DFT results

crystal & space group & method & average volume per atom [Å³/atom] \\
\hline
Ir$_2$NiCuAl$_8$ & C222, #21 & PBE & 15 \\